Computed values

With HSE, we obtain for interstitial O near the interface of amorphous HfO2 on amorphous In3GaZn2O8 (5.1 Å into the amorphous HfO2 from interface 1, bonded to 2 Hf + 1 O at charge 0, bonded to 3 Hf at charge -2) (remark: one site in one model; a metastable level; includes a wider rearrangement of the stack; this method missed its lab check) a (0/-1) charge transition level above the VBM of amorphous In3GaZn2O8 of 1.36 eV, a thermodynamic transition level (0/-1), energy below the conduction band minimum of amorphous In3GaZn2O8 of 0.91 eV, a (0/-1) charge transition level above the VBM of amorphous HfO2 of 1.82 eV, a thermodynamic transition level (0/-1), energy below the conduction band minimum of amorphous HfO2 of 3.73 eV, a (-1/-2) charge transition level above the VBM of amorphous In3GaZn2O8 of 0.94 eV and a thermodynamic transition level (-1/-2), energy below the conduction band minimum of amorphous In3GaZn2O8 of 1.33 eV.
With HISS, we obtain for interstitial O near the a-Al2O3/a-In3GaZn2O8 interface (distance to interface 2 = 1.5 Å, in a-Al2O3, CN(O) = 2 at q = +2, CN(Al) = 2 and CN(Ga) = 1 at q = -2) (remark: one site in one model; not converged with the cell's size; its depth differs with its charge; the same calculation in HSE06 missed its lab check) a (+2/+1) charge transition level above the VBM of amorphous In3GaZn2O8 of 0.79 eV.